DFT results

HSEsol run on Cs2PdI2Br4 (space group I4/mmm) finished: calculated energy band gap = 0.9 eV